Computed values

- Te2GeO6 (010) surface (P21/c), 6.9-Å-thick slab: DFT-PBEsol electron affinity χ 4.03 eV